Computed values

At the PBE level, Ti4CrC5 [R-3m] (-1.5% biaxial strain in the (0001) plane) shows a unit-cell parameter a of 2.978 Å, a c of 37.40 Å, a crystal density of 5.263 g cm⁻³, an avg. NN distance r_NN of 2.111 Å, a smallest first-neighbour distance of chromium of 2.059 Å and a maximum first-shell bond length around chromium of 2.059 Å. According to PBE+U, Ca4V2O7 [Cmce] has a unit-cell parameter a of 13.09 Å, a lattice constant b of 5.315 Å and a c of 9.809 Å. According to PBEsol, Fe3NiP4 [Pm] has a unit-cell parameter a of 5.002 Å, a lattice constant b of 3.223 Å, a c of 5.589 Å, a crystal density of 6.451 g cm⁻³, an avg. NN distance r_NN of 2.205 Å and an angle between the a and c axes of the conventional cell of 90.30 deg. According to PBEsol, ordered Sn0.4Ge0.6Se0.6Te0.4 [R3m] has a unit-cell parameter a of 4.127 Å, a c of 51.65 Å, a crystal density of 6.196 g cm⁻³, an avg. NN distance r_NN of 2.822 Å, a smallest first-neighbour distance of tin of 2.848 Å and a maximum first-shell bond length around tin of 3.110 Å.